Si2ON2 (space group Cmc21, orthorhombic), tin substitutional on silicon, Δμi = 0 for all elements, relative to the elemental phases by rev-vdW-DF2 with HSE06 band edges (remark: not converged with the cell's size; not checked against measurements) → energy of defect formation with the Fermi level at the gap centre 4.46 eV, ground-state defect charge for EF − EV = Eg/2 0.00 e
zincblende InSb, chlorine substitutional on antimony, Δμi = 0 for all elements, relative to the elemental phases by rev-vdW-DF2 with HSE06 band edges (remark: an unsure finite-size correction; not checked against measurements) → energy of defect formation with the Fermi level at the gap centre -0.65 eV, ground-state defect charge for EF − EV = Eg/2 2 e
c-BAs, silicon substitutional on boron, Δμi = 0 for all elements, relative to the elemental phases by rev-vdW-DF2 with HSE06 band edges (remark: not checked against measurements) → energy of defect formation with the Fermi level at the gap centre 1.79 eV, ground-state defect charge for EF − EV = Eg/2 1 e
zincblende InP, carbon in an interstitial position, Δμi = 0 for all elements, relative to the elemental phases by hybrid DFT (HSE06) (remark: a lower state may be missing; not checked against measurements) → energy of defect formation with the Fermi level at the gap centre 4.77 eV, ground-state defect charge for EF − EV = Eg/2 1 e, defect formation energy of the +2 charge state for EF at the valence band edge 3.75 eV, defect formation energy of the +1 charge state for EF at the valence band edge 4.07 eV, defect formation energy of the 0 charge state for EF at the valence band edge 4.89 eV
t-HfO2, nickel in an interstitial position, Δμi = 0 for all elements, relative to the elemental phases by r2SCAN with HSE06 band edges (remark: a lower state may be missing; not checked against measurements) → energy of defect formation with the Fermi level at the gap centre 2.71 eV, ground-state defect charge for EF − EV = Eg/2 2 e
CuAu-ordered GaAlAs2 (space group P-4m2), Co on Al's site, an ordered alloy, with the pure elements as reservoirs by hybrid DFT (HSE06) (remark: a hybrid suits this metal reservoir poorly; not checked against measurements) → energy of defect formation with the Fermi level at the gap centre 0.98 eV, ground-state defect charge for EF − EV = Eg/2 -1 e, defect formation energy of the 0 charge state for EF at the valence band edge 1.66 eV, defect formation energy of the -1 charge state for EF at the valence band edge 1.90 eV
3R-MoS2 (space group R3m), Si on S's site, on the 3a site with 3 Mo neighbours at a mean 2.40 Å, with the pure elements as reservoirs by rev-vdW-DF2 with HSE06 band edges (remark: a lower state may be missing; not checked against measurements) → energy of defect formation with the Fermi level at the gap centre 2.91 eV, ground-state defect charge for EF − EV = Eg/2 -1 e
InAl7N8 (space group Cm, monoclinic), chromium in an interstitial position, ordered compound, μi set to the pure elements by r2SCAN with HSE06 band edges (remark: a lower state may be missing; an unsure finite-size correction; not checked against measurements) → energy of defect formation with the Fermi level at the gap centre 4.59 eV, ground-state defect charge for EF − EV = Eg/2 2 e
ferroelectric LiNbO3 (space group R3c, rhombohedral), tungsten substitutional on niobium, Δμi = 0 for all elements, relative to the elemental phases by hybrid DFT (HSE06) (remark: a hybrid suits this metal reservoir poorly; not checked against measurements) → energy of defect formation with the Fermi level at the gap centre 1.41 eV, ground-state defect charge for EF − EV = Eg/2 1 e, defect formation energy of the +1 charge state for EF at the valence band edge -1.21 eV, defect formation energy of the 0 charge state for EF at the valence band edge 3.12 eV, defect formation energy of the -1 charge state for EF at the valence band edge 7.63 eV
α-quartz GeO2 (space group P3121), interstitial Al, with the pure elements as reservoirs by r2SCAN with HSE06 band edges (remark: a lower state may be missing; an unsure finite-size correction; not checked against measurements) → energy of defect formation with the Fermi level at the gap centre -2.39 eV, ground-state defect charge for EF − EV = Eg/2 3 e
yttrium aluminum garnet (Y3Al5O12), titanium substitutional on aluminum, Wyckoff 16a site with 6 O neighbours, mean distance 1.92 Å, chemical potentials set to the elemental phases by r2SCAN with HSE06 band edges (remark: not checked against measurements) → energy of defect formation with the Fermi level at the gap centre -0.64 eV, ground-state defect charge for EF − EV = Eg/2 1 e
bixbyite In2O3 (space group Ia-3), interstitial Zn, with the pure elements as reservoirs by r2SCAN with HSE06 band edges (remark: a lower state may be missing; not checked against measurements) → energy of defect formation with the Fermi level at the gap centre -0.74 eV, ground-state defect charge for EF − EV = Eg/2 2 e